{"compound": "Sn₅GaMg₄(110) slab", "space_group": "P4/mmm", "system": "t_film = 4.7 Å", "method": "LDA", "remark": "doubtful: it includes the strain energy of another functional's geometry", "surface energy γ [J/m^2]": 0.6}
{"compound": "CoIrTa₄(101) slab", "space_group": "P4/mcc", "system": "t_film = 5.9 Å", "method": "r2SCAN", "surface energy γ [J/m^2]": 2.9}
{"compound": "BaIrPdIn2", "space_group": "P4/nmm", "system": "(100) surface, 9.3 Å film", "method": "r2SCAN+SOC", "remark": "doubtful: it includes the strain energy of another functional's geometry", "surface energy γ [J/m^2]": 0.8}
{"compound": "SrCuO6I", "space_group": "P312", "system": "(11-20) surface, 10.3 Å film", "method": "SevenNet-l3i5 (machine-learned potential)", "surface energy γ [J/m^2]": 0.8}
{"compound": "La5Ga4Al", "space_group": "P4/mmm", "system": "(110) surface, 10.5 Å film", "method": "HISS", "remark": "doubtful: it includes the strain energy of another functional's geometry", "surface energy γ [J/m^2]": 0.9}
{"compound": "YSO(110) slab", "space_group": "Cmce", "system": "t_film = 5.1 Å", "method": "PBEsol", "surface energy γ [J/m^2]": 1.2}
{"compound": "LaTeO₄F(010) slab", "space_group": "C2/m", "system": "t_film = 7.6 Å", "method": "PBEsol", "surface energy γ [J/m^2]": 0.3}
{"compound": "PbTe3", "space_group": "P4/nmm", "system": "(100) surface, 8.9 Å film", "method": "r2SCAN", "remark": "doubtful: the reference from which the result counts may be unsound", "surface energy γ [J/m^2]": 0.2}